First-principles data

hexagonal HfTiPd$_4$Al$_2$ (11$\bar{2}$0) (space group P$\bar{6}$m2), slab thickness = 8.4 Å; HISS; density of states within about 0.2 eV of the Fermi level: 0.429 states/eV per atom
tetragonal YNiCuSi$_2$ (space group I$\bar{4}$m2); r²SCAN+rVV10; volume: 15.0 Å³/atom